DFT results

amorphous InGaZnO4, O atom (bonded to 1 In, 1 Ga and 2 Zn; to 1 In, 2 Ga and 1 Zn without the defect; 3.55 Å from the defect) at interstitial H (charge +1; as a hydroxyl; nearest metals Ga at 2.5 Å, In at 2.6 Å, In at 2.7 Å, In at 2.9 Å and Ga at 2.9 Å) by r²SCAN (remark: such values missed their lab check; a learned potential made the glass; includes a lasting rearrangement of the glass; the sign means little, as η is near 1) -> quadrupole coupling C_Q of ¹⁷O 2.47 MHz, field-gradient asymmetry η 0.93